Calculated properties

Task: estimate the BLYP result for LiTiRhPb [F$\bar{4}$3m, #216] (remark: doubtful).
Answer: electron band mass 1.81 m0